First-principles data

* ordered Zr1.5Ti0.5N(010) surface in Amm2, 15.4 Å thick layer: r2SCAN meta-GGA vacuum work function 3.35 eV